| compound | case | method | remark | result |
|---|---|---|---|---|
| amorphous InGaZnO4 (cooled at 3 K/ps) | O atom (bonded to 1 In, 1 Ga and 2 Zn; 3.73 Å from the defect) at an O vacancy (charge 0; the missing O was bonded to 1 In, 1 Ga and 2 Zn; nearest metals Ga at 1.6 Å, Zn at 1.9 Å, Zn at 2.5 Å, In at 2.5 Å and Ga at 3.5 Å) | DFT-r2SCAN | such values missed their lab check; a learned potential made the glass | ¹⁷O C_Q 2.28 MHz; EFG asymmetry parameter η 0.68 |
| amorphous indium gallium zinc oxide with an atomic ratio of In:Ga:Zn = 1:2:1 | O atom (bonded to 1 In, 1 Ga and 2 Zn at 1.95 to 2.15 Å), defect-free, quenched sample 3 | HSE06 on r²SCAN geometries | such values missed their lab check; a learned potential made the glass | ¹⁷O C_Q 2.46 MHz |
| amorphous In-Ga-Zn oxide (In:Ga:Zn = 3:1:1) | O atom (bonded to 4 In; 3.62 Å from the defect) at an O vacancy (charge +2; the missing O was bonded to 2 In and 1 Ga; nearest metals Ga at 1.9 Å, In at 2.2 Å, In at 2.2 Å, In at 3.4 Å and In at 3.8 Å) | DFT-r2SCAN | such values missed their lab check; a learned potential made the glass; includes a lasting rearrangement of the glass | ¹⁷O C_Q 2.85 MHz; EFG asymmetry parameter η 0.21 |
| amorphous indium gallium zinc oxide with an atomic ratio of In:Ga:Zn = 1:1:2 | O atom (bonded to 1 In, 1 Ga and 1 Zn; 3.39 Å from the defect) at interstitial H (charge +1; as a hydroxyl; nearest metals In at 2.5 Å, In at 2.6 Å, Zn at 2.7 Å, In at 2.8 Å and Zn at 2.8 Å) | LAK on r²SCAN geometries | such values missed their lab check; a learned potential made the glass | ¹⁷O C_Q 3.80 MHz |
| amorphous indium gallium zinc oxide with an atomic ratio of In:Ga:Zn = 4:1:1 | O atom (bonded to 4 In; 3.29 Å from the defect) at interstitial H (charge +1; as a hydroxyl; nearest metals Ga at 2.4 Å, In at 2.7 Å, In at 2.7 Å, Ga at 2.9 Å and Ga at 3.1 Å) | LAK on r²SCAN geometries | such values missed their lab check; a learned potential made the glass; the sign means little, as η is near 1 | ¹⁷O C_Q 2.36 MHz |
| amorphous Ga$_{2}$O$_{3}$ | O atom (bonded to 3 Ga; 3.15 Å from the defect) at interstitial H (charge -1; as a hydroxyl; nearest metals Ga at 2.5 Å, Ga at 2.5 Å, Ga at 2.8 Å, Ga at 3.0 Å and Ga at 3.0 Å) | LAK on r²SCAN geometries | such values missed their lab check; a learned potential made the glass; metals trap two of the electrons, and in HSE06 such forms are almost never as stable as charge +1; includes a lasting rearrangement of the glass | ¹⁷O C_Q 5.14 MHz |
| amorphous In$_{2}$O$_{3}$ | O atom (bonded to 3 In; 2.94 Å from the defect) at an O vacancy (charge 0; the missing O was bonded to 4 In; nearest metals In at 2.0 Å, In at 2.0 Å, In at 2.4 Å, In at 2.7 Å and In at 4.0 Å) | HSE06 on r²SCAN geometries | such values missed their lab check; a learned potential made the glass; it may ionize in a larger cell | ¹⁷O C_Q 6.27 MHz |
| amorphous gallium zinc oxide with an atomic Ga:Zn ratio of 1:2 | O atom (bonded to 3 Zn; to 4 Zn without the defect; 3.17 Å from the defect) at an O vacancy (charge 0; the missing O was bonded to 1 Ga and 3 Zn; nearest metals Zn at 1.5 Å, Ga at 1.7 Å, Zn at 2.0 Å, Zn at 3.1 Å and Zn at 3.2 Å) | DFT-r2SCAN | such values missed their lab check; a learned potential made the glass; the sign means little, as η is near 1 | ¹⁷O C_Q -4.10 MHz; EFG asymmetry parameter η 0.93 |
| amorphous indium gallium zinc oxide with an atomic ratio of In:Ga:Zn = 2:1:1 | O atom (bonded to 1 In, 1 Ga and 2 Zn at 1.83 to 2.22 Å), defect-free, quenched sample 7 | r²SCAN with semicore states | such values missed their lab check; a learned potential made the glass | ¹⁷O C_Q 2.06 MHz |
| amorphous indium gallium zinc oxide with an atomic ratio of In:Ga:Zn = 5:1:3 | O atom (bonded to 2 In and 1 Ga; 3.87 Å from the defect) at interstitial H (charge -1; as a hydroxyl; nearest metals Ga at 2.4 Å, Ga at 2.5 Å, In at 2.6 Å, Zn at 3.0 Å and In at 3.1 Å) | LAK on r²SCAN geometries | such values missed their lab check; a learned potential made the glass; it may ionize in a larger cell; metals trap two of the electrons, and in HSE06 such forms are almost never as stable as charge +1; includes a lasting rearrangement of the glass | ¹⁷O C_Q 3.60 MHz |
| amorphous indium gallium zinc oxide with an atomic ratio of In:Ga:Zn = 1:1:4 | O atom (bonded to 4 Zn; 3.56 Å from the defect) at an O vacancy holding one H (charge +1; as H on metal; the missing O was bonded to 4 Zn; nearest metals Zn at 2.1 Å, Zn at 2.3 Å, Zn at 2.4 Å, Zn at 2.6 Å and Zn at 3.3 Å) | DFT-r2SCAN | such values missed their lab check; a learned potential made the glass; includes a lasting rearrangement of the glass | ¹⁷O C_Q -2.15 MHz; EFG asymmetry parameter η 0.71 |
| amorphous indium gallium oxide with an atomic In:Ga ratio of 1:5 | O atom (bonded to 1 In and 2 Ga; 2.92 Å from the defect) at an O vacancy (charge 0; the missing O was bonded to 3 Ga; nearest metals Ga at 1.5 Å, Ga at 1.6 Å, Ga at 2.3 Å, In at 3.1 Å and Ga at 3.4 Å) | DFT-r2SCAN | such values missed their lab check; a learned potential made the glass; the sign means little, as η is near 1 | ¹⁷O C_Q 5.43 MHz; EFG asymmetry parameter η 0.92 |
| amorphous indium gallium zinc oxide with an atomic ratio of In:Ga:Zn = 10:1:1 | O atom (bonded to 4 In at 2.10 to 2.30 Å), defect-free, quenched sample 3 | DFT-r2SCAN | such values missed their lab check; a learned potential made the glass | ¹⁷O C_Q 2.56 MHz; EFG asymmetry parameter η 0.42 |
| amorphous gallium zinc oxide with an atomic Ga:Zn ratio of 2:1 | O atom (bonded to 1 Ga and 3 Zn at 1.80 to 2.14 Å), defect-free, quenched sample 2 | r²SCAN with semicore states | such values missed their lab check; a learned potential made the glass | ¹⁷O C_Q -4.37 MHz |
| amorphous indium gallium zinc oxide with an atomic ratio of In:Ga:Zn = 1:3:6 | O atom (bonded to 1 Ga and 2 Zn at 1.80 to 1.90 Å), defect-free, quenched sample 3 | DFT-r2SCAN | such values missed their lab check; a learned potential made the glass | ¹⁷O C_Q 3.99 MHz; EFG asymmetry parameter η 0.61 |
| amorphous indium gallium zinc oxide with an atomic ratio of In:Ga:Zn = 4:2:3 | O atom (bonded to 3 In at 2.08 to 2.15 Å), defect-free, quenched sample 1 | DFT-r2SCAN | such values missed their lab check; a learned potential made the glass | ¹⁷O C_Q 6.19 MHz; EFG asymmetry parameter η 0.16 |
| amorphous indium zinc oxide with an atomic In:Zn ratio of 1:3 | O atom (bonded to 2 In and 2 Zn; 2.88 Å from the defect) at an O vacancy holding one H (charge +1; as H on metal; the missing O was bonded to 2 In and 1 Zn; nearest metals Zn at 1.8 Å, In at 2.1 Å, Zn at 2.7 Å, In at 2.7 Å and Zn at 2.9 Å) | DFT-r2SCAN | such values missed their lab check; a learned potential made the glass; includes a lasting rearrangement of the glass | ¹⁷O C_Q -2.50 MHz; EFG asymmetry parameter η 0.47 |
| amorphous indium gallium oxide with an atomic In:Ga ratio of 2:1 | O atom (bonded to 3 In and 1 Ga; 3.35 Å from the defect) at an O vacancy (charge +2; the missing O was bonded to 3 In and 1 Ga; nearest metals In at 2.1 Å, Ga at 2.1 Å, In at 2.4 Å, In at 2.7 Å and Ga at 3.1 Å) | DFT-r2SCAN | such values missed their lab check; a learned potential made the glass | ¹⁷O C_Q -2.93 MHz; EFG asymmetry parameter η 0.79 |